Computed values

At the DFT-r2SCAN level, CaAl2Se4 [Cccm, No. 66] shows an incompressibility of 38 GPa.
At the HSEsol level, Al31Ge16BiTe16 [P2, No. 3] shows an average volume per atom of 27 A^3/atom.
At the r²SCAN+rVV10 level, Cs2AgTaTe4 [Fddd, No. 70] shows a net spin moment of 0.0 μB per atom.
According to DFT-r2SCAN, oxygen in an interstitial position in Ba2Pd3In5 [Ibam, No. 72] has a binding energy of a single interstitial O atom of 2.74 eV, a ΔV on adding one O atom of 10.2 Å³ and a ΔM_tot of the cell on adding one O atom of 0.00 μ_B.
At the DFT-r2SCAN level, SrCa6O(PO4)4 (11-23) [R-3m, No. 166] (remark: may be polar) shows a specific surface energy of 1.0 J m⁻².
According to r²SCANh, NiIn8As7S32 [C2] has an average volume per atom of 26 A^3/atom.
At the r²SCAN+D4 level, Ag4Ta7(PF6)F42 (001) [P1, No. 1] shows a specific surface energy of 0.1 J m⁻².
At the DFT-r2SCAN level, Sc3Mo2Si3 [P6_3/mcm, No. 193] shows an average vacancy-set energy of 2.66 eV.
According to r²SCAN+rVV10, ZnInAlS4 [I-4, No. 82] has an incompressibility of 47 GPa.
At the DFT-r2SCAN level, CuTi8O10(O2)(SO4)7 [P1, No. 1] shows a formation energy of -2.1 eV atom⁻¹.
In the lab, NbS2 (phase not stated) shows a formation enthalpy of -356 kJ/mol (298.15 K). At the r²SCAN+D4 level, 3R-NbS2 [R3m] shows a formation energy of -1.2 eV atom⁻¹.
At the DFT-r2SCAN level, the (310) surface of Ni3CdN [Pm-3m] (no spin) shows an E_vac − EF of 4.6 eV.
According to DFT-PBEsol, Ti5N2 (31-1) [C2/c, No. 15] has a specific surface energy of 2.6 J m⁻².
According to r²SCAN+rVV10, CsGdZnTe3 [Cmcm, No. 63] has an effective mass of electrons of 0.80 m0.
According to DFT-r2SCAN, Cu2ZnSnTeSe3 [Cm] has an average volume per atom of 24 A^3/atom.
At the r²SCAN+U level, NaFeSnO4 (001) [Pnma, No. 62] shows an IP of 6.0 eV.
According to HSEsol, Mg8HgCd15Se16S8 [P1, No. 1] has a formation energy of -1.0 eV atom⁻¹.
According to r²SCANh, Sn7GeO8(SO4)8 [P-1] has a calculated bandgap of 4.8 eV.
According to DFT-r2SCAN, Sc7As2Te2 [Imm2] has an incompressibility of 79 GPa.
At the band alignment in G0W0 (on r²SCAN's bands) level, Pb3TiO6 (11-1) [C2/m, No. 12] shows a G0W0 ionization potential of 6.15 eV and an E_vac − E_CBM (G_0W_0) of 3.91 eV.
According to r²SCAN+rVV10, AgMgF3 [R-3c, No. 167] has an average volume per atom of 12 A^3/atom.
According to DFT-r2SCAN, Sr7Al16GeSi16O64 [P1, No. 1] has a density of 3.04 g/cm^3, a signed distance to the hull of all other phases (positive above) of 26 meV per atom and a cohesive energy of the solid of 6.37 eV atom⁻¹.
According to DFT-r2SCAN, Sc2Ta2C3 [C2/m, No. 12] has a formation energy of -0.7 eV atom⁻¹.
According to DFT-HSE06, ZnZrCl6 [P-31c] has a calculated bandgap of 4.6 eV.